* scandium titanium nitride ScTi$_{4}$N$_{6}$ (No. 63), (1 3 0) slab: the study of adsorption in HSE06+D4 (starting from r²SCAN's structures) (remark: at this coverage) E$_{ads}$(Cl) from HSE06+D4 -1.38 eV, HSE06-D4 adsorption energy of H relative to that of Cl 0.74 eV
* ZrMo$_{2}$Al$_{4}$ intermetallic (No. 139), (1 0 1) slab, slab: large: the study of adsorption in HSE06+D4 (starting from r²SCAN's structures) E$_{ads}$(Cl) from HSE06+D4 -1.457 eV